Computed values

Y2MoO6 (No. 19)
functional: G0W0 from r²SCAN
calculated direct–fundamental quasiparticle gap difference (G₀W₀, electron–hole interaction neglected): 0.02 eV

Fe5Al6 (No. 71)
functional: DFT-r2SCAN
V/N: 13.3 Å^3/atom

Li2MgH4 (No. 65)
functional: DFT-r2SCAN
calculated band gap Eg: 4.57 eV

La2Mn2O3Se2 (I4/mmm)
functional: DFT-r2SCAN
density: 6.09 g/cc
ΔE vs. competing phases: -5 meV/atom
cohesive energy: 5.64 eV per atom